First-principles data

r2SCAN+rVV10 predicts that a cluster of 4 In atoms on a single layer of 1T-SnS$_{2}$ (minimum-energy piled-up or vertical arrangement) has a min. d(In–In), intracluster of 3.16 Å, a minimum distance to surface S atoms of 2.66 Å, a Bader charge transfer from the cluster to the support (positive when the cluster loses electrons) of 2.17 e, a Hirshfeld-partitioned net spin moment on the supported cluster of 0.0 μB and a binding energy of the cluster to the surface, relative to the free cluster in the same frozen geometry (positive if bound) of 4.11 eV.

r2SCAN+rVV10 predicts that a 6-atom In cluster on W(110), with half a layer of O in threefold hollows (2×1) (lowest flat-lying form) (remark: the flat form isn't level) has a min. d(In–In), intracluster of 3.08 Å, a minimum distance to surface O atoms of 2.35 Å, a Bader charge transfer from the cluster to the support (positive when the cluster loses electrons) of 1.83 e, a Hirshfeld-partitioned net spin moment on the supported cluster of 0.0 μB and a binding energy of the cluster to the surface, relative to the free cluster in the same frozen geometry (positive if bound) of 9.64 eV.